BaSr2Cu in #99
functional: DFT-HSE06
calculated band gap: 0.00 eV

Sc2HfIr2 in P-3m1, +0.75% uniaxial strain along [11-20]
functional: DFT-r2SCAN
mean transverse strain: -0.269 %

TiPtHg in #129
functional: HISS
volume: 17.6 Å³/atom

CdSrICl3 in #160
functional: DFT-PBEsol
formation energy: -1.60 eV/atom

Mg2Zn3HgO6 in #5
functional: DFT-HSE06
calculated band gap: 1.83 eV

Ta2RhNiCu2Al2 in P-4m2
functional: DFT-PBEsol
remark: without LO-TO splitting
highest zone-center phonon: 309 cm-1

HfZrIr4Ga2 in #65
functional: DFT-PBEsol
density of states within about 0.4 eV of the Fermi level: 0.252 states/eV per atom
shear modulus (Hill average): 89.93 GPa
Young's modulus (Hill average): 239.3 GPa
highest zone-centre vibration of the computed cell: 262.8 cm⁻¹
energy of mixing from HfIr2Ga and ZrIr2Ga in the I4/mmm structure: 0.309 meV/atom
Poisson's ratio (Hill average): 0.330

thortveitite (Sc2Si2O7)
functional: PET-OMAD-S (machine-learned potential)
elastic Debye temperature: 669.6 K

ZrNbFe2 in P4/mmm
functional: DFT-HSE06
remark: doubtful; without LO-TO splitting
highest zone-center phonon: 204 cm-1

Hf2SnTiO8 in #35
functional: r2SCAN+D3(BJ)-ATM
volume: 11.9 Å³/atom

Pb4SiGe5 in Cm, on the lattice of Sn4SiGe5
functional: DFT-r2SCAN
lowest optical phonon at the zone centre (negative if imaginary): 24.49 cm⁻¹

Ga3AlN4 in I-42m, -4.5% uniaxial strain along [001]
functional: PBEsol on HSE06 bands + SOC
electron mobility at 300 K (mean over directions): 1161 cm²/(V s)
electron mobility at 300 K (along the stress): 1098 cm²/(V s)
electron mobility at 300 K (across the stress, on average): 1193 cm²/(V s)
lab value: Al0.25Ga0.75N (alloy, amorphous): electron mobility 63.1 cm²/(V s) (film, 4.6e+10 carriers per cm³, Hall mobility, undoped, pulsed laser deposited)

Mg2Si2PSbAs2 in C2, +3% biaxial strain in the (001) plane
functional: DFT-PBEsol
remark: doubtful
static dielectric constant: 13.7

TiZnIn2 in P4/mmm, on the lattice of ScZnIn2
functional: r2SCAN+rVV10
remark: doubtful
mean Fermi velocity: 5.694 10⁵ m/s

Rb2VCl3F in Immm
functional: mBEEF
remark: not the ground state
magnetic moment: 0.43 μB/atom

NiAs-type MgTe in P63/mmc, +4.5% shear strain between [1-100] and [11-20]
functional: r2SCAN+D3(BJ)-ATM
energy relative to the unstrained cell: 4.131 meV/atom
shear stress: 1.137 GPa

Ga2GeTe in #122
functional: DFT-PBEsol
lowest optical phonon at the zone centre (negative if imaginary): 53.65 cm⁻¹

Ba5SrZrO8 in #71
functional: SOGGA
mean electronic relative permittivity: 3.975
long-wavelength refractive index (mean over directions): 1.994

SrRu2Ge2 in #139
functional: AM05
density of states within about 0.4 eV of the Fermi level: 0.522 states/eV per atom

LaPtN in P42/mmc
functional: DFT-PBEsol
remark: without LO-TO splitting
highest zone-center phonon: 752 cm-1

Ca4AsP11 in #1
functional: DSH
calculated band gap: 1.93 eV

NbRu3RhAl3 in #38
functional: rSCAN
density of states within about 0.2 eV of the Fermi level: 0.301 states/eV per atom

Au2ZnSiS2Te2 in #5
functional: DFT-HSE06
mean distance from the Au site to its 4 nearest neighbours: 2.727 Å

MgCd2HgS4 in #121, +1% biaxial strain in the (001) plane
functional: DFT-PBEsol
volume: 24.4 Å³/atom

BiInSe3 in #160
functional: PET-OMAD-S+D3(BJ) (machine-learned potential)
volume: 24.9 Å³/atom

Ba4Ca2HfO8 in #139
functional: DFT-PBEsol
hole mass (harmonic mean over directions): 0.872 m_e
highest zone-centre vibration of the computed cell: 569.6 cm⁻¹

Lu2Sc2S4BrCl3 in Fmm2
functional: optB86b-vdW
remark: doubtful
hole mass (harmonic mean over directions): 0.643 m_e

GeSi5C5Sn in #156
functional: PET-MAD-S 1.6 (machine-learned potential)
shear modulus (Hill average): 105.4 GPa
Young's modulus (Hill average): 261.8 GPa
elastic constant C11: 312.5 GPa
elastic constant C12: 77.91 GPa
elastic constant C13: 97.03 GPa
elastic constant C33: 361.5 GPa

CaHgI2 in R-3m, +4.5% biaxial strain in the (11-20) plane, other dimensions held
functional: DFT-r2SCAN
energy relative to the unstrained cell: 8.646 meV/atom
mean in-plane stress, positive in tension: 0.628 GPa

Ir2NiAu2 in #166, on the lattice of Ir2Cu2Ni
functional: DFT-r2SCAN
remark: without LO-TO splitting
highest zone-center phonon: 350 cm-1

CuSi in Immm, at 2.5 GPa
functional: DFT-r2SCAN
lowest optical phonon at the zone centre (negative if imaginary): 93.22 cm⁻¹

AlBP2 in #156, at 6 GPa
functional: DFT-HSE06
calculated band gap: 1.06 eV